According to HISS, the potassium hexafluoronickelate(110) surface [No. 225] (8.6 Å thick film) has a calculated direct gap Eg,dir of 5.312 eV.
According to HISS+SOC, CdZn₂Se₂Te [No. 156] has a calculated direct gap Eg,dir of 1.508 eV and an orientationally averaged effective hole mass (harmonic average) of 0.255 m0.